Calculated properties

crystal; space group; system; theory; remark; result
α-cristobalite SiO2(101) surface with 4.9 single silanol groups per nm²; -; "C atom (in C6H18N3O3Sn; bonded to 3 H and N; one of 5 alike) of the adsorbed product of the step O-Sn(NMe2)3* + O3 → O-Sn(NMe2)2(NMeCH2-OOOH)* (earlier: Sn(NMe2)4 binds at O-H and loses NMe2 as HNMe2), adsorbed at an areal density of 0.61/nm²"; HSE06 ΔSCF on r2SCAN+rVV10 geometries; "its lab check passed, but had no case like this; the product may have lower forms"; BE(C 1s) relative to E_vac of the surface prior to adsorption (single-line experimental calibration) 291.41 eV
gaseous SiCl3(acac)⁻; -; doublet, anion of: (acetylacetonato)trichlorosilane; ωB97X-D3(BJ); -; Hirshfeld spin population on the acetylacetonato ligand 0.97
O vacancy with 2 H added, near the interface between amorphous SiO2 and the amorphous InGaZnO4 beneath it (model 2); -; 0.5 Å into the a-SiO2 from interface 2; TASK; "one site in one model; shallow levels aren't counted; the passivant doesn't stay bonded at the defect; includes a wider rearrangement of the stack"; "lowest-formation-energy charge state with the Fermi level at the valence band edge of amorphous InGaZnO4 4 e; stable charge q with the Fermi energy at the amorphous InGaZnO4 conduction-band edge 2 e"
(111) face of bare copper; -; ordered monolayer of the phosphonic acid C11H23O3P (R-PO(OH)2 → RPO3H* + ½ H2, R = undec-10-enyl); BEEF-vdW on rev-vdW-DF2 geometries; this kind of calculation missed its lab check; grafting density σ with minimum energy per molecule (σ = 3.64, 4.55 or 5.21) 4.55 molecules/nm²
the gas-phase ion-pair formation e⁻ + CF2ClI → CFClI⁺ + F⁻ + e⁻; -; -; PBE0-D3(BJ)//ωB97X-D3(BJ); not checked against measurements; minimum energy thermochemically required for the reaction at 0 K 9.36 eV
K atom inserted into amorphous Al2SiO5; -; charge state +1, averaged over cells; r2SCAN meta-GGA; "not checked against measurements; a learned potential made the glass; a lower path may be missing"; E_m (10 Å, from lowest-energy site) 2.74 eV
the gas-phase dissociation TaCl5(C2H4) → TaCl5 + C2H4; -; -; ωB97M-V//ωB97X-D3(BJ); not checked against measurements; BDE(0 K) 0.32 eV
monoclinic ZrO2; P21/c; Cl on O's site next to a vacancy of Zr, in its lowest form at each charge; HSE06 hybrid DFT; not checked against measurements; "minimum eigenvalue of the elastic dipole tensor P(q = -1), electron chemical potential at the VBM (positive for a defect that expands the host) -2.3 eV; intermediate principal value of the elastic dipole tensor (positive = expansive) for charge state -1, Fermi level at the VBM 4.0 eV; most positive principal value of the elastic dipole tensor for charge state -1, Fermi level pinned at the VBM (positive for an expansive defect) 8.9 eV"
the gas-phase dissociation TiBr3 → TiBr2 + Br; -; -; PBE0-D3(BJ)//ωB97X-D3(BJ); not checked against measurements; BDE(0 K) 3.76 eV
amorphous-phase InGaZnO4; -; "Ga atom (neighbours O at 1.89, 1.93, 1.99, 2.03, 2.05 and 2.11 Å; nearest metal Ga at 2.86 Å; 4.51 Å from the defect) at an O vacancy (charge +1; the missing O was bonded to 2 Ga and 1 Zn; nearest metals Ga at 1.7 Å, Ga at 1.8 Å, Zn at 2.0 Å, In at 3.7 Å and Zn at 3.8 Å)"; LAK on r2SCAN geometries; "not checked against measurements; a learned potential made the glass; the isotropic part lacks core polarization; this form is never the stable one in HSE06"; "⁶⁹Ga isotropic hyperfine coupling constant 36.2 MHz; principal value of A(⁶⁹Ga) with the smallest magnitude 34.7 MHz; intermediate-magnitude principal value of the ⁶⁹Ga hyperfine tensor 34.8 MHz; principal value of A(⁶⁹Ga) with the largest magnitude 39.1 MHz"
pristine NiSi(010) in the Pnma setting with b as the smallest lattice parameter; -; "Cl atom (in Cl2Ge; bonded to Ge, and to Si of the surface) of reacted GeCl4 (split into Cl3Ge (on Ni and Si) and Cl (on Si)), adsorbed at an areal density of 0.89/nm²"; PBEsol ΔSCF on r2SCAN+rVV10 geometries; "its lab check passed, but had no case like this; the thin slab distorts; the surface is metastable, as it has a lower form; other products may be lower"; chlorine 2p3/2 electron binding energy below the Fermi level after calibration against a single experimental peak 199.12 eV
bare Si(001)-2×1; -; band of the scissor of PH2 bonded to Si (one mode per cell) at the reacting site after the step PH3(g) → PH2* + H* (at the two atoms of one dimer (bare Si and bare Ge)), lateral cell size 2.4 nm²; DFT (PBEsol); "not checked against measurements; the product may have lower forms"; out-of-plane IR intensity per cell 1.1 km/mol